Computed values

We ran GGA-PBE on Gd1 Ir2 Sn1 (Fm3̄m) and found that its calculated VBM–CBM gap is 0.00 eV.
When Li4NbSe2Cl3 (R3m) is calculated with HSE06+D3, the calculated VBM–CBM gap is 1.83 eV.
We ran r²SCAN on TaV3Re4 (Im-3m) and found that its calculated VBM–CBM gap is 0.00 eV.
When TiRhP (F-43m) is calculated with HSE, the calculated VBM–CBM gap is 1.64 eV.
We ran HSE on NaBaSb (P-62m) and found that its calculated VBM–CBM gap is 1.34 eV.
When As2 Mn1 Sr1 Zn1 (P3̄m1) is calculated with HSE, the calculated VBM–CBM gap is 0.87 eV.
When Br6 Cu2 Hf1 (R3̄) is calculated with HSE, the calculated VBM–CBM gap is 2.90 eV.
We ran HSE06+D3 on Au1 Cu1 K2 O2 (Imm2) and found that its calculated VBM–CBM gap is 2.83 eV.